{"formula": "amorphous In-Ga-Zn oxide (In:Ga:Zn = 1:1:4)", "case": "Zn atom (bonded to 4 O; 3.58 Å from the defect) at an O vacancy holding one H (charge -1; as H on metal; the missing O was bonded to 1 Ga and 2 Zn; nearest metals Ga at 1.9 Å, Zn at 2.0 Å, Zn at 2.5 Å, Zn at 3.5 Å and Zn at 3.6 Å)", "xc": "r2SCAN", "remark": "such values missed their lab check; a learned potential made the glass; metals trap two of the electrons, and in HSE06 such forms are almost never as stable as charge +1; includes a lasting rearrangement of the glass; the sign means little, as η is near 1", "C_Q(⁶⁷Zn) [MHz]": -12.9, "ηQ": 1}
{"formula": "a-InGaZnO4 model prepared by cooling at 3 K/ps", "case": "Zn atom (bonded to 5 O; 3.93 Å from the defect) at interstitial H (charge -1; as a hydroxyl; nearest metals In at 2.3 Å, Ga at 2.5 Å, In at 2.5 Å, Ga at 2.8 Å and Zn at 3.0 Å)", "xc": "r2SCAN", "remark": "such values missed their lab check; a learned potential made the glass; metals trap two of the electrons, and in HSE06 such forms are almost never as stable as charge +1", "C_Q(⁶⁷Zn) [MHz]": 23.7, "ηQ": 0.40}
{"formula": "a-In-Zn-O (cation ratio In:Zn = 2:1)", "case": "Zn atom (bonded to 4 O; 2.66 Å from the defect) at interstitial H (charge -1; as a hydroxyl; nearest metals In at 2.6 Å, Zn at 2.7 Å, In at 2.7 Å, In at 2.7 Å and Zn at 2.8 Å)", "xc": "LAK on r2SCAN geometries", "remark": "such values missed their lab check; a learned potential made the glass; it may ionize in a larger cell; metals trap two of the electrons, and in HSE06 such forms are almost never as stable as charge +1", "C_Q(⁶⁷Zn) [MHz]": 32.0}
{"formula": "amorphous In-Ga-Zn oxide (In:Ga:Zn = 2:2:1)", "case": "Zn atom (bonded to 5 O at 1.94 to 2.08 Å), defect-free, quenched sample 7", "xc": "r2SCAN with semicore states", "remark": "such values missed their lab check; a learned potential made the glass", "C_Q(⁶⁷Zn) [MHz]": 19.6}
{"formula": "a-Ga-Zn-O (cation ratio Ga:Zn = 2:1)", "case": "Zn atom (bonded to 4 O; 3.80 Å from the defect) at an O vacancy (charge 0; the missing O was bonded to 1 Ga and 2 Zn; nearest metals Zn at 1.3 Å, Ga at 1.8 Å, Zn at 2.8 Å, Ga at 3.0 Å and Zn at 3.1 Å)", "xc": "LAK on r2SCAN geometries", "remark": "such values missed their lab check; a learned potential made the glass; includes a lasting rearrangement of the glass", "C_Q(⁶⁷Zn) [MHz]": 17.0}
{"formula": "amorphous In-Ga-Zn oxide (In:Ga:Zn = 4:2:3)", "case": "Zn atom (bonded to 4 O at 1.89 to 2.03 Å), defect-free, quenched sample 3", "xc": "LAK on r2SCAN geometries", "remark": "such values missed their lab check; a learned potential made the glass", "C_Q(⁶⁷Zn) [MHz]": 15.7}
{"formula": "amorphous In-Ga-Zn-O (In:Ga:Zn = 2:1:1)", "case": "Zn atom (bonded to 4 O; 2.53 Å from the defect) at interstitial H (charge -1; as a hydroxyl; nearest metals In at 2.5 Å, Zn at 2.5 Å, In at 2.6 Å, In at 2.6 Å and Zn at 2.7 Å)", "xc": "LAK on r2SCAN geometries", "remark": "such values missed their lab check; a learned potential made the glass; metals trap two of the electrons, and in HSE06 such forms are almost never as stable as charge +1", "C_Q(⁶⁷Zn) [MHz]": 22.4}
{"formula": "a-In-Zn-O (cation ratio In:Zn = 1:3)", "case": "Zn atom (bonded to 4 O at 1.97 to 2.06 Å), defect-free quenched configuration #4", "xc": "HSE06 on r2SCAN geometries", "remark": "such values missed their lab check; a learned potential made the glass", "C_Q(⁶⁷Zn) [MHz]": 35.7}
{"formula": "amorphous In-Ga-Zn-O (In:Ga:Zn = 1:1:2)", "case": "Zn atom (bonded to 4 O; 3.05 Å from the defect) at interstitial H (charge +1; as a hydroxyl; nearest metals Zn at 2.2 Å, Zn at 2.5 Å, Zn at 2.5 Å, In at 2.7 Å and Zn at 3.1 Å)", "xc": "LAK on r2SCAN geometries", "remark": "such values missed their lab check; a learned potential made the glass; the sign means little, as η is near 1", "C_Q(⁶⁷Zn) [MHz]": 15.7}
{"formula": "amorphous In-Ga-Zn-O (In:Ga:Zn = 1:3:2)", "case": "Zn atom (bonded to 4 O at 1.92 to 2.00 Å), defect-free quenched configuration #3", "xc": "r2SCAN with semicore states", "remark": "such values missed their lab check; a learned potential made the glass", "C_Q(⁶⁷Zn) [MHz]": 19.9}
{"formula": "amorphous In-Ga-Zn-O (In:Ga:Zn = 2:1:3)", "case": "Zn atom (bonded to 4 O at 1.92 to 2.13 Å) (the lower in coupling of 2 such), defect-free quenched configuration #2", "xc": "r2SCAN with semicore states", "remark": "such values missed their lab check; a learned potential made the glass; the sign means little, as η is near 1", "C_Q(⁶⁷Zn) [MHz]": 26.3}
{"formula": "amorphous In-Ga-Zn-O (In:Ga:Zn = 5:1:3)", "case": "Zn atom (with a share of the trapped electrons; neighbours O at 1.88, 1.92, 1.98 and 2.06 Å; nearest metal In at 2.99 Å; 2.23 Å from the defect) at an O vacancy (charge 0; the missing O was bonded to 3 In and 1 Zn; nearest metals In at 1.7 Å, In at 1.9 Å, Zn at 2.2 Å, In at 2.7 Å and In at 3.5 Å)", "xc": "LAK on r2SCAN geometries", "remark": "such values missed their lab check; a learned potential made the glass", "C_Q(⁶⁷Zn) [MHz]": 30.0, "ηQ": 0.67}
{"formula": "amorphous In-Ga-Zn-O (In:Ga:Zn = 1:4:1)", "case": "Zn atom (bonded to 5 O; 3.93 Å from the defect) at an O vacancy (charge 0; the missing O was bonded to 3 Ga; nearest metals Ga at 1.6 Å, Ga at 1.7 Å, Ga at 2.4 Å, Ga at 2.8 Å and Ga at 3.2 Å)", "xc": "r2SCAN", "remark": "such values missed their lab check; a learned potential made the glass", "C_Q(⁶⁷Zn) [MHz]": -7.0, "ηQ": 0.40}
{"formula": "amorphous In-Ga-Zn-O (In:Ga:Zn = 3:2:1)", "case": "Zn atom (bonded to 5 O; 3.95 Å from the defect) at an O vacancy (charge +2; the missing O was bonded to 4 In; nearest metals In at 2.4 Å, In at 2.6 Å, In at 2.6 Å, In at 2.7 Å and Ga at 3.8 Å)", "xc": "HSE06 on r2SCAN geometries", "remark": "such values missed their lab check; a learned potential made the glass", "C_Q(⁶⁷Zn) [MHz]": 18.9}
{"formula": "amorphous In-Ga-Zn-O (In:Ga:Zn = 3:1:2)", "case": "Zn atom (bonded to 4 O; 3.83 Å from the defect) at an O vacancy holding two H (charge 0; as two H on metals; the missing O was bonded to 1 In, 1 Ga and 2 Zn; nearest metals Zn at 1.9 Å, Ga at 1.9 Å, Zn at 2.2 Å, In at 2.8 Å and Ga at 3.4 Å)", "xc": "HSE06 on r2SCAN geometries", "remark": "such values missed their lab check; a learned potential made the glass", "C_Q(⁶⁷Zn) [MHz]": 26.3}
{"formula": "amorphous In-Ga-Zn-O (In:Ga:Zn = 1:3:6)", "case": "Zn atom (bonded to 5 O; 2.40 Å from the defect) at interstitial H (charge +1; as a hydroxyl; nearest metals Zn at 2.2 Å, Zn at 2.4 Å, Zn at 2.4 Å, Ga at 2.6 Å and Zn at 2.8 Å)", "xc": "LAK on r2SCAN geometries", "remark": "such values missed their lab check; a learned potential made the glass; includes a lasting rearrangement of the glass", "C_Q(⁶⁷Zn) [MHz]": 22.3}
{"formula": "a-In-Zn-O (cation ratio In:Zn = 1:5)", "case": "Zn atom (bonded to 4 O; 3.66 Å from the defect) at an O vacancy holding one H (charge +1; as H on metal; the missing O was bonded to 4 Zn; nearest metals Zn at 2.0 Å, Zn at 2.1 Å, Zn at 2.2 Å, Zn at 2.6 Å and Zn at 3.6 Å)", "xc": "r2SCAN", "remark": "such values missed their lab check; a learned potential made the glass; includes a lasting rearrangement of the glass", "C_Q(⁶⁷Zn) [MHz]": 23.9, "ηQ": 0.59}
{"formula": "amorphous In-Ga-Zn-O (In:Ga:Zn = 2:1:2)", "case": "Zn atom (bonded to 4 O; 3.89 Å from the defect) at an O vacancy holding one H (charge -1; as H on metal; the missing O was bonded to 3 In and 1 Ga; nearest metals Ga at 1.6 Å, In at 2.2 Å, In at 2.4 Å, In at 2.5 Å and Ga at 3.4 Å)", "xc": "LAK on r2SCAN geometries", "remark": "such values missed their lab check; a learned potential made the glass; it may ionize in a larger cell; metals trap two of the electrons, and in HSE06 such forms are almost never as stable as charge +1; includes a lasting rearrangement of the glass", "C_Q(⁶⁷Zn) [MHz]": 27.0}
{"formula": "amorphous In-Ga-Zn-O (In:Ga:Zn = 5:1:6)", "case": "Zn atom (bonded to 4 O at 1.93 to 2.02 Å), defect-free quenched configuration #3", "xc": "HSE06 on r2SCAN geometries", "remark": "such values missed their lab check; a learned potential made the glass", "C_Q(⁶⁷Zn) [MHz]": 15.1}
{"formula": "amorphous In-Ga-Zn-O (In:Ga:Zn = 3:1:1)", "case": "Zn atom (neighbours O at 1.91, 1.94 and 2.01 Å; H at 1.70 Å; nearest metal Zn at 2.97 Å; 1.7 Å from the defect) at interstitial H (charge -1; as H on metal; nearest metals Zn at 1.7 Å, In at 1.9 Å, Zn at 2.3 Å, In at 2.7 Å and In at 3.3 Å)", "xc": "r2SCAN", "remark": "such values missed their lab check; a learned potential made the glass; usually not the lowest form at this charge; includes a lasting rearrangement of the glass", "C_Q(⁶⁷Zn) [MHz]": -20.9, "ηQ": 0.85}
{"formula": "a-Ga-Zn-O (cation ratio Ga:Zn = 1:2)", "case": "Zn atom (bonded to 4 O; 4.00 Å from the defect) at an O vacancy holding two H (charge 0; as two H on metals; the missing O was bonded to 2 Ga and 1 Zn; nearest metals Ga at 1.8 Å, Zn at 2.0 Å, Zn at 2.5 Å, Zn at 2.6 Å and Zn at 3.5 Å)", "xc": "HSE06 on r2SCAN geometries", "remark": "such values missed their lab check; a learned potential made the glass; includes a lasting rearrangement of the glass", "C_Q(⁶⁷Zn) [MHz]": 21.6}
{"formula": "a-In-Zn-O (cation ratio In:Zn = 1:2)", "case": "Zn atom (bonded to 4 O; 1.99 Å from the defect) at an O vacancy (charge +2; the missing O was bonded to 1 In and 3 Zn; nearest metals Zn at 2.0 Å, Zn at 2.2 Å, In at 2.4 Å, Zn at 2.7 Å and Zn at 3.3 Å)", "xc": "r2SCAN", "remark": "such values missed their lab check; a learned potential made the glass; includes a lasting rearrangement of the glass", "C_Q(⁶⁷Zn) [MHz]": 43.9, "ηQ": 0.30}
{"formula": "a-Ga-Zn-O (cation ratio Ga:Zn = 1:5)", "case": "Zn atom (bonded to 3 O; to 4 O without the defect; 1.92 Å from the defect) at an O vacancy (charge 0; the missing O was bonded to 4 Zn; nearest metals Zn at 1.4 Å, Zn at 1.9 Å, Zn at 1.9 Å, Ga at 3.3 Å and Zn at 3.5 Å)", "xc": "HSE06 on r2SCAN geometries", "remark": "such values missed their lab check; a learned potential made the glass", "C_Q(⁶⁷Zn) [MHz]": 9.9}